We ran r2SCAN+rVV10 on AlSiTe (space group R3̄m, #166) and found that its lowest optical phonon frequency at Γ (imaginary shown as negative) is 45.53 cm⁻¹, its directionally averaged lattice thermal conductivity κL at 300 K is 21.20 W/(m·K), its κ_lat ⊥ c at 300 K is 30.75 W/(m·K) and its average κL at 300 K (isotopically pure) is 23.68 W/(m·K). We ran r²SCAN on Ba2ZrMnO6 (space group Fm-3m) (remark: not the ground state) and found that its lowest optical phonon frequency at Γ (imaginary shown as negative) is 130.8 cm⁻¹. When V₄Cr (space group R3̄m, #166) (at a pressure of 12 GPa) is calculated with HSE06, the lowest optical phonon frequency at Γ (imaginary shown as negative) is 232.8 cm⁻¹. When ordered Al₀.₅In₀.₅N (space group P4̄m2, #115) is calculated with r²SCAN, the lowest optical phonon frequency at Γ (imaginary shown as negative) is 210.1 cm⁻¹, the mean clamped-ion dielectric constant is 5.668 and the n_avg (long-wavelength limit, mean over directions) is 2.381. We ran r²SCAN on ordered InAs₀.₂₅Sb₀.₇₅ (space group R3m, #160) and found that its lowest optical phonon frequency at Γ (imaginary shown as negative) is 29.68 cm⁻¹. When Cd₂Sn₂As₂BiSb (space group C2, #5) (uniaxial strain ε = +2.4% along [100]) is calculated with SevenNet-l3i5+D3(BJ) (machine-learned potential), the lowest optical phonon frequency at Γ (imaginary shown as negative) is 30.98 cm⁻¹. When Na₄InI₅ (space group Immm, #71) (fixed Na₄AgI₅ cell) is calculated with HSE06, the lowest optical phonon frequency at Γ (imaginary shown as negative) is 24.69 cm⁻¹. We ran r²SCAN on RbKAu₂SeS (space group Amm2, #38) (biaxial ε∥ = +1%, (001) plane) and found that its lowest optical phonon frequency at Γ (imaginary shown as negative) is 24.82 cm⁻¹, its mean clamped-ion dielectric constant is 4.298 and its n_avg (long-wavelength limit, mean over directions) is 2.073. We ran EAM (force field) on Fe₂Pd₃Au (space group P4/mmm, #123) and found that its lowest optical phonon frequency at Γ (imaginary shown as negative) is 65.65 cm⁻¹. We ran LDA on BAlPSb (space group R3m, #160) and found that its lowest optical phonon frequency at Γ (imaginary shown as negative) is 101.1 cm⁻¹. We ran PBEsol on CaSiN₂ (space group I4̄2d, #122) and found that its lowest optical phonon frequency at Γ (imaginary shown as negative) is 158.4 cm⁻¹, its mean clamped-ion dielectric constant is 5.068, its n_avg (long-wavelength limit, mean over directions) is 2.251 and its Δn (ne − no) is -0.033. We ran SevenNet-l3i5 (machine-learned potential) on NiAuCu₂Sn₈ (space group I4/mmm, #139) and found that its lowest optical phonon frequency at Γ (imaginary shown as negative) is 27.60 cm⁻¹.